rev-vdW-DF2 run on Q³ α-cristobalite SiO2(101) surface (4.9 SiOH nm⁻²), band of the skeletal bend at O bonded to C and Hf (mixed with the skeletal bend at Hf bonded to two Cl and four O; one mode per cell) at the reacting site after the step O-HfCl3* + HCOOH → O-HfCl2(O2CH)* + HCl (earlier: HfCl4 binds at O-H and loses Cl as HCl), 1.6 nm² cell (remark: not checked against measurements; the product may have lower forms) finished: IR band intensity per simulation cell (electric field along the surface normal) = 1.8 km/mol